DFT results

Compound, System, Functional, Remark, Log10 of an upper bound on the high-pressure rate constant in s⁻¹ (200 °C), Log10 of an upper bound on the high-pressure rate constant in s⁻¹ (300 °C), Log10 of an upper bound on the high-pressure rate constant in s⁻¹ (400 °C)
gas-phase reaction Ga(mmp)3 → Ga(mmp)2 + mmp, mmp: 1-methoxy-2-methyl-2-propoxo, a collision-limit estimate on r2SCAN-D4//PBE0-D3(BJ), not checked against measurements, -18.9, -11.8, -6.8
gas-phase reaction P(iBu)Cl2 → PCl2 + iBu, -, a collision-limit estimate on ωB97M-V//PBE0-D3(BJ), not checked against measurements, -12.3, -6.6, -2.7
gas-phase reaction Sb(NHMe)3 → Sb(NHMe)2 + NHMe, -, a collision-limit estimate on CCSD(T)//PBE0-D3(BJ), not checked against measurements, -9.3, -4.3, -0.8
gas-phase reaction Zr(CH2tBu)(NMe2)3 → Zr(NMe2)3 + CH2tBu, -, a collision-limit estimate on r2SCAN-D4//PBE0-D3(BJ), not checked against measurements, -9.2, -4.0, -0.4
gas-phase reaction Sc(guan)3 → Sc(guan)2 + guan, "guan: N,N'-diisopropyl-2-dimethylamidoguanidinato", a collision-limit estimate on PBE0-D3(BJ), not checked against measurements; the functionals disagree widely, -26.2, -17.5, -11.5
the gas-phase reaction YCp3(py) → YCp3 + pyridine, py: pyridine, a collision-limit estimate on ωB97M-V//PBE0-D3(BJ), not checked against measurements, 9.8, 11.3, 12.3
gas-phase reaction BMe2(NEt2) → BMe(NEt2) + Me, -, a collision-limit estimate on CCSD(T)//PBE0-D3(BJ), not checked against measurements, -27.9, -19.7, -14.0
gas-phase reaction Y(iPrCp)3 → Y(iPrCp)2 + iPrCp, -, a collision-limit estimate on ωB97M(2)//PBE0-D3(BJ), not checked against measurements, -23.2, -15.3, -9.9
gas-phase reaction [InCl2(NEt2)]2 → 2 InCl2(NEt2), -, a collision-limit estimate on r2SCAN-D4//PBE0-D3(BJ), not checked against measurements, -5.1, -0.4, 2.8
the gas-phase reaction TaF4Cl → TaF3Cl + F, -, a collision-limit estimate on r2SCAN-D4//PBE0-D3(BJ), not checked against measurements, -45.7, -34.6, -26.8
gas-phase reaction IrCl → Ir + Cl, -, a collision-limit estimate on ωB97M-V//PBE0-D3(BJ), not checked against measurements; spin-orbit coupling is treated only roughly, -22.2, -15.7, -11.1
gas-phase reaction AlH2(OEt) → AlH(OEt) + H, -, a collision-limit estimate on ωB97M(2)//PBE0-D3(BJ), not checked against measurements, -22.5, -15.7, -10.8
gas-phase reaction Sr(NH2)2 → Sr(NH2) + NH2, -, a collision-limit estimate on PBE0-D3(BJ), not checked against measurements, -15.1, -9.6, -5.7
gas-phase reaction Zr(OH)4 → Zr(OH)3 + OH, -, a collision-limit estimate on CCSD(T)//PBE0-D3(BJ), not checked against measurements, -40.6, -30.7, -23.8
the gas-phase reaction Al(NMe2)2(OiPr) → Al(NMe2)(OiPr) + NMe2, -, a collision-limit estimate on ωB97M-V//PBE0-D3(BJ), not checked against measurements, -23.0, -15.5, -10.2
the gas-phase reaction GeH2(OH2) → GeH2 + H2O, -, a collision-limit estimate on ωB97M(2)//PBE0-D3(BJ), not checked against measurements, 10.4, 11.3, 11.9
gas-phase reaction TiEt(OMe)3 → Ti(OMe)3 + Et, -, a collision-limit estimate on r2SCAN-D4//PBE0-D3(BJ), not checked against measurements, -3.1, 1.1, 4.1
the gas-phase reaction TeMe(tBu) → TeMe + tBu, -, a collision-limit estimate on r2SCAN-D4//PBE0-D3(BJ), not checked against measurements; spin-orbit coupling is treated only roughly, 0.5, 3.8, 6.1
gas-phase reaction La(nacnac)3 → La(nacnac)2 + nacnac, "nacnac: N,N'-dimethyl-2,4-pentanediiminato", a collision-limit estimate on PBE0-D3(BJ), not checked against measurements; the functionals disagree widely, -24.4, -16.5, -10.9
gas-phase reaction RuI → Ru + I, -, a collision-limit estimate on r2SCAN-D4//PBE0-D3(BJ), not checked against measurements; spin-orbit coupling is treated only roughly, -13.4, -8.5, -5.0
gas-phase reaction B(NMe2)2 → B(NMe2) + NMe2, -, a collision-limit estimate on r2SCAN-D4//PBE0-D3(BJ), not checked against measurements, -17.9, -11.5, -7.0
gas-phase reaction CH3I → CH2I + H, -, a collision-limit estimate on CCSD(T)//PBE0-D3(BJ), not checked against measurements, -29.2, -21.0, -15.3
gas-phase reaction V(O)H3 → V(O)H2 + H, -, a collision-limit estimate on ωB97M(2)//PBE0-D3(BJ), not checked against measurements, -7.8, -3.5, -0.4
gas-phase reaction MnCp(CO)2(PF3) → MnCp(CO)2 + PF3, -, a collision-limit estimate on PBE0-D3(BJ), not checked against measurements; a ground state's spin is unsure, -0.3, 3.3, 5.9